Calculated properties

## alpha-Al2O3 [R-3c], vacancy–carbon defect pair (V_Al–C_Al), ground-state configuration in each charge state
hybrid DFT (HSE06) results
remark: the spin is unsure; not checked against measurements
relaxation volume (charge 0): 5.4 Å³

## Si2N2O [Cmc2_1], hydrogen–phosphorus defect pair (H_i–P_Si), ground-state configuration in each charge state
DFT (r2SCAN) results
remark: not checked against measurements
relaxation volume (charge 0): -2.0 Å³
slope of the formation energy with tensile biaxial strain in the (001) plane (charge 0): 7 meV/%
slope of the formation energy with tensile strain under uniaxial stress along [100] (charge 0): -31 meV/%

## Ni3Si [Pm-3m], He at a vacancy trap on the Si sublattice, He at a site neighboring 12 Ni
DFT (r2SCAN) results
remark: rough, from a coarse k-mesh
relaxation volume: 1.2 Å³

## GaN, zinc–fluorine defect pair (Zn_Ga–F_N), ground-state configuration in each charge state
DD-r2SCAN results
remark: not checked against measurements
relaxation volume (charge -1, Fermi level at the valence band top): 6.2 Å³
relaxation volume (charge -1, Fermi level at the conduction band bottom): 0.2 Å³
slope of the formation energy with tensile biaxial strain in the (001) plane (charge -1, Fermi level at the valence band top): -21 meV/%
slope of the formation energy with tensile strain under uniaxial stress along [100] (charge -1, Fermi level at the valence band top, minimum over orientations): -50 meV/%
slope of the formation energy with tensile strain under uniaxial stress along [100] (charge -1, Fermi level at the valence band top, maximum over orientations): 57 meV/%